DFT results

crystal & symmetry & system & functional & theoretical minimum direct band gap [eV] \\
\hline
MgCdGe₂P₄ & I4̄ & biaxially strained by +2.4% in the (001) plane, cell otherwise fixed & HSE06@PBE & 1.769 \\